Simulation summary

crystal, space group, system, functional, remark, result
amorphous SiO2 with a surface fluorine density of 4.1 nm⁻², -, "C atom (bonded to 3 H and O; one of 4 alike) of intact adsorbed Hf(OMe)4, coverage 0.69 per nm²", r2SCAN on r2SCAN+rVV10 geometries, "one small patch, and a learned potential made the glass; the surface is metastable, as it has a lower form; at best metastable, as a reacted form is lower", "Bader charge of C (ground state) 0.52 e; Bader charge of C (with the core hole, counting its charge) -0.52 e; adsorbate's gain of Bader electrons with the core hole (which overstates the charge transfer) 0.06; range of the initial-state C 1s shifts over the like atoms (highest less lowest) 0.41 eV"
NiAl, #221, "randomly distributed substitutional Cl on Ni sites, 6.1 per 100 lattice sites, or 12% of the Ni sites", GGA-PBEsol, many defects may have changed form on relaxing, shortest distance from Cl to the nearest Cl 2.70 Å; shortest distance from Cl to the nearest Ni 2.17 Å; shortest distance from Cl to the nearest Al 2.24 Å; shortest distance from Ni to the nearest Ni 2.51 Å; shortest distance from Ni to the nearest Al 2.26 Å; shortest distance from Al to the nearest Al 2.52 Å
a-Si3N4 with F and NH after structural rearrangement, -, "one impact of a neutral 25 eV He atom, incident along the normal, aimed at a point 0.1 Å from the highest Si atom, on a line that passes 0.69 Å from F 0.6 Å above the top and 0.10 Å from Si 0.8 Å below the top, slab at 0 K", PBEsol on r2SCAN geometries, "not checked against measurements; one trajectory, not a mean; a learned potential made the glass", "lasting energy change (of the relaxed slab and whatever left it, at rest, over the untouched slab and the free projectile) 2.41 eV"
Dy2O3, Ia-3, Se on O's site, HSE, -, "distance from the Se atom to its nearest neighbour, Dy (charge 0) 2.55 Å; displacement of the Se atom from the lattice site (charge 0) 0.54 Å; distance from the Se atom to its nearest neighbour, Dy (charge -1) 2.55 Å; displacement of the Se atom from the lattice site (charge -1) 0.53 Å"
ordered Ga0.75Al0.25P, #215, "Ag at the Ga position, an ordered alloy", r²SCAN, -, "distance from the Ag atom to its nearest neighbour, P (charge +1) 2.47 Å; displacement of the Ag atom from the lattice site (charge +1) 0.01 Å; distance from the Ag atom to its nearest neighbour, P (charge -1) 2.44 Å; displacement of the Ag atom from the lattice site (charge -1) 0.02 Å; distance from the Ag atom to its nearest neighbour, P (charge -2) 2.44 Å; displacement of the Ag atom from the lattice site (charge -2) 0.00 Å"
cubic Y2O3, #206, "Bi at the Y position, on the Y site with 6 O neighbours at a mean 2.28 Å, net spin 0 μB at charge 0 and 1 μB at charge -1", HISS, one charge is never the lowest (negative U); such values missed their lab check, "relaxation energy (charge 0, from the geometry of charge -1) 1.44 eV; Huang Rhys factor (charge 0, from the geometry of charge -1) 57; effective phonon energy (charge 0, along the 0/-1 configuration coordinate) 22 meV; relaxation energy (charge -1, from the geometry of charge 0) 1.20 eV; Huang Rhys factor (charge -1, from the geometry of charge 0) 52; effective phonon energy (charge -1, along the 0/-1 configuration coordinate) 19 meV"
"fluorinated monoclinic HfO2(001), with 7.6 bridging F per nm²", -, "surface O atom (bonded to 2 Hf, and to Hf of the adsorbate; 0.2 Å below the adsorbate-free surface's top heavy atom) beside intact adsorbed Hf(NMe2)4, coverage 0.95 per nm²", PBEsol ΔSCF on r2SCAN+rVV10 geometries, "its lab check passed, but had no case like this; one of several forms of this termination; the surface is metastable, as it has a lower form", "core-level O 1s binding energy (from the vacuum level of the adsorbate-free surface, calibrated to one measured line) 536.26 eV; core-level O 1s binding-energy shift (relative to the substrate's own line) -0.26 eV"
diamond cubic Si, Fd-3m, "Au on Si's site next to interstitial Na, in its lowest form at each charge", DD-r2SCAN, the spin is unsure, transition level above valence band (+1/0) 0.30 eV; pressure coefficient of the transition level's height above the valence band (+1/0) -5 meV/GPa; pressure coefficient of the transition level's depth below the conduction band (+1/0) -12 meV/GPa
the reaction Rh(Me-amd)(CO)2* → Rh(CO)2* + Me-amd* on Rh(111) precovered with 7.6 CO per nm², -, "1.57 nm² cell, Me-amd: N,N'-dimethylacetamidinate", RPBE//rev-vdW-DF2, any barrier to entering the layer is left out, energy of the transition state relative to the gas-phase reactant 1.49 eV
2H-WSe2, #194, "Nb at the W position paired with O at the Se position, 2H polytype, at the measured lattice, charge -1, Cs symmetry, local vibrational mode: the 4th highest of 5, mostly of atoms other than the defect's O", r²SCAN, may lie within the host's longitudinal optical band, harmonic wavenumber 321 cm-1
CH2OH adsorbed on Mo(110) with an Cl precoverage of 5.3 nm⁻², -, 1.12 nm² cell, optB88-vdW//rev-vdW-DF2, "the same calculation in rev-vdW-DF2 missed its lab check on clean surfaces; the layer rearranges into a higher form than its reference, and a lower one may exist", "formation energy (against CH4(g), H2O(g) and H2(g)) 1.05 eV; change in adsorption energy from the clean surface (positive if weaker) 0.57 eV"
trigonal YOF, -, Sc at the Y position, r2SCAN with HSE06 band edges, a further charge may be stable, highest stable charge 0.00 e
Al diffusion along the Σ3 (111)[1-10] symmetric tilt grain boundary in fcc Ir, -, -, GGA-PBEsol, the same calculation in r2SCAN missed its lab check, "activation energy including any defect formation (along [1-10]) 3.96 eV; activation energy including any defect formation (along [11-2]) 3.96 eV; activation energy in the easiest direction minus the bulk's -0.49 eV; activation energy in the easiest direction minus the bulk's, plus the segregation energy -0.64 eV"
InGaZnO4, #10, "Al at the Zn position paired with a Ga-site vacancy, with its cations ordered, net spin 1 μB at charge -1 and 0 μB at charge -2", HSE, one charge is never the lowest (negative U); the same atoms are lower as another defect, transition level above valence band (-1/-2) 1.41 eV; transition level below conduction band (-1/-2) 1.61 eV
gas-phase dissociation V(NtBu)Br3⁺ → VBr3 + NtBu⁺ (rearranged), -, -, ωB97M-V//ωB97X-D3(BJ), not checked against measurements; the double hybrid and the other functionals disagree, dissociation energy at 0 K 0.00 eV
non-crystalline In-Zn oxide of metal composition In:Zn = 1:3, -, "Zn atom (bonded to 5 O; to 4 O without the defect; 2.73 Å from the defect) at an O vacancy (charge +2; the missing O was bonded to 1 In and 3 Zn; nearest metals Zn at 2.3 Å, In at 2.3 Å, Zn at 2.6 Å, Zn at 2.7 Å and Zn at 2.7 Å)", r²SCAN, "not checked against measurements; a learned potential made the glass; without the cell's charged background, about 0.2 eV higher per unit of positive charge; with the core hole its sign may differ", initial-state Zn 1s binding-energy shift (relative to its element's mean in the defect-free film) 0.19 eV; initial-state Zn 1s binding-energy shift (relative to the same atom without the defect) 0.43 eV
polar orthorhombic (Pca21) Hf0.5Zr0.5O2, -, "(101) film at -3% biaxial strain, one quasi-random Hf16Zr16O64 cell", r2SCAN+rVV10, -, mean bond length of O 2.115 Å
Al8SbAs7, F-43m, "interstitial Ag, an ordered alloy", r²SCAN, -, "distance from the Ag atom to its nearest neighbour, Al (charge +1) 2.63 Å"
Ti(N(CH3)2)2Cp adsorbed on Si/Ti-terminated C54-TiSi2(131) (axes a < b < c), -, -, RPBE//rev-vdW-DF2, the same calculation in rev-vdW-DF2 missed its lab check, "formation energy (against Ti(s), CH4(g), NH3(g) and H2(g)) 8.44 eV"
non-crystalline In-Ga oxide of metal composition In:Ga = 1:5, -, "Ga atom (bonded to 4 O at 1.82 to 1.89 Å) (the 2nd highest in coupling of 5 such), defect-free, quenched sample 6", r²SCAN, such values missed their lab check; a learned potential made the glass, quadrupole coupling C_Q of ⁷¹Ga 10.7 MHz; field-gradient asymmetry η 0.33
H3O⁺-promoted acid hydrolysis of the Si-Br bond of the halogen-etched Si model cluster Si(SiH3)3-Br in water, -, "1 further explicit water, etchant at 1 mol/L, associative path", r2SCAN-D4/SMD//B3LYP-D4, "this method missed its lab check; the change with temperature is unreliable; rough, as its top isn't a saddle; with so few waters the barrier may be far off", "log10 of the Eyring rate per bond in s⁻¹ (80 °C, 1 mol/L of etchant) -6.7; log10 of the Eyring rate per bond in s⁻¹ (160 °C, 1 mol/L of etchant) -4.5"
gaseous GaCl3(SMe2), -, name: trichloro(dimethyl sulfide)gallium, binary-encounter-Bethe (BEB) theory on G0W0 levels//ωB97X-D3(BJ), not checked against measurements, total electron-impact ionization cross section at 12 eV 0.472 Å²; total electron-impact ionization cross section at 15 eV 3.27 Å²; total electron-impact ionization cross section at 20 eV 8.58 Å²; total electron-impact ionization cross section at 30 eV 15.8 Å²; total electron-impact ionization cross section at 50 eV 21.4 Å²; total electron-impact ionization cross section at 70 eV 22.4 Å²
aqueous Ge–O bond hydrolysis in the SiGe oxide cluster model Ge(OH)3-OSiH3, -, "no further explicit waters, etchant at 1 mol/L, an alternative to the lowest path found, associative path", ωB97M-V/SMD//B3LYP-D4, this method missed its lab check, Gibbs energy barrier at 25 °C (largest rise from the reactants or any minimum reached first) 106.7 kJ/mol
insertion channel of the gas-phase SiCl2 + SiH(CH3)3 reaction leading to CH3Si(CH3)2SiHCl2, -, -, transition-state theory with Eckart tunneling on CCSD(T)//ωB97X-D3(BJ), the same calculation in ωB97M-V missed its lab check on rates; may be far slower at low pressure, "log10 of the rate constant in cm³ molecule⁻¹ s⁻¹ (100 °C, high-pressure limit) -22.3; log10 of the rate constant in cm³ molecule⁻¹ s⁻¹ (200 °C, high-pressure limit) -20.7; log10 of the rate constant in cm³ molecule⁻¹ s⁻¹ (300 °C, high-pressure limit) -19.6; log10 of the rate constant in cm³ molecule⁻¹ s⁻¹ (400 °C, high-pressure limit) -18.8"